SrPtGe (P213, no. 198), dilute boron on the germanium site (B_Ge)
functional: r2SCAN
remark: with a chemical potential of -1.19 eV for the replaced atom
heat of solution from its element: -0.24 eV